Computed values

Within DFT (r2SCAN), a native oxygen interstitial neighboring hafnium-site silicon in monoclinic HfO2 in P2_1/c, no. 14 (in its lowest form at each charge) (remark: the supercell may bias an open shell's anisotropy; not checked against measurements) is found to have a slope of the formation energy with tensile biaxial strain in the (001) plane (charge +1, Fermi level at the valence band top) of 117 meV/% and a slope of the formation energy with tensile strain under uniaxial stress along [100] (charge +1, Fermi level at the valence band top) of 61 meV/%.